DFT results

formula, system, theory, remark, "Cl 2p3/2 BE (vs. E_vac of the adsorbate-free surface, one-point calibration to experiment) [eV]"
hydroxylated m-HfO2(001) slab with 7.6 bridge-bonded OH per nm² of surface, "Cl atom (bonded to Cl) of intact adsorbed Cl2, at a coverage of 0.95/nm²", HSE06 ΔSCF on r²SCAN+rVV10 geometries, "its lab check passed, but had no case like this; less sure, as electrons probably drifted into a level that the hole pulls down", 204.83